Q: What does r2SCAN+U give for K2CuV2O8 (P21)?
A: The elastic shear modulus is 15 GPa and the elastic modulus is 39 GPa.

Q: What does r2SCAN+rVV10 give for NaBa2La5Zn16Al8 (Pmmm)?
A: The elastic shear modulus is 31 GPa and the elastic modulus is 79 GPa.

Task: estimate the r2SCAN+rVV10 result for SiOS3 (I-4).
Answer: elastic shear modulus 13 GPa and elastic modulus 31 GPa

Task: estimate the r2SCAN+U result for NiV2O6 (C2/m).
Answer: elastic shear modulus 40 GPa and elastic modulus 100 GPa

Q: What does DFT (r2SCAN) give for Ag37Bi2 (P-3)?
A: The elastic shear modulus is 23 GPa and the elastic modulus is 64 GPa.

Q: What does r2SCAN+U+rVV10 give for BiAsTe3 (C2/m)?
A: The elastic shear modulus is 15 GPa and the elastic modulus is 38 GPa.

Task: estimate the DFT (r2SCAN) result for MgMnAl2 (P4/nmm).
Answer: elastic shear modulus 40 GPa and elastic modulus 103 GPa

Q: What does DFT (r2SCAN) give for Ca2Rh3Si (R-3m)?
A: The elastic shear modulus is 56 GPa and the elastic modulus is 147 GPa.